First-principles data

* As1 In10 P8 Sb1 (Pm): DFT-PBE volume 27.7 Å³/atom
* Cd8 S1 Se1 Te6 (Pmm2), (100) plane strained biaxially by +1%: Stillinger-Weber (force field) volume 32.3 Å³/atom
* Ti3SeS2 (P-6m2), +1% uniaxial strain along [0001]: DFT-PBEsol volume 15.1 Å³/atom
* Hf2 O8 Ti1 Zr1 (Cm), uniaxial strain ∥ [001]: -1.5%: PET-OMat-S (machine-learned potential) volume 13.6 Å³/atom
* Ag1 Br1 I1 Na1 (R3m): PET-MAD-S 1.6 (machine-learned potential) volume 28.1 Å³/atom
* Y2NBr3 (Ibam), at 1.5 GPa: DFT-r2SCAN volume 23.8 Å³/atom
* Ca5 O6 Zn1 (P2/m): rigid-ion Morse (force field) volume 12.9 Å³/atom
* Ge3 Si4 Sn1 (Cm), uniaxial strain ∥ [010]: +2.4%: DFT-PBE volume 23.7 Å³/atom